Task: estimate the r2SCAN+rVV10//rev-vdW-DF2 result for CHNH* dissociation into CNH* and H* on the Si-terminated C49-TiSi₂(021) surface (a < c < b) (remark: the same calculation in rev-vdW-DF2 missed its lab check).
Answer: forward activation barrier from the adsorbed reactant 0.71 eV